Simulation summary

ZrIr₃/6H-SiC(0001) Schottky junction; r²SCAN; interface energy per unit area: 1.26 J/m²
Tl/4H-SiC(0001̄) Schottky junction; r²SCAN; interface energy per unit area: 2.25 J/m²
ZrB12 on AlGaN2(0001); r²SCAN; interface energy per unit area: 0.22 J/m²
LaNi₃/AlN(101̄0) Schottky junction; r²SCAN; interface energy per unit area: 1.53 J/m²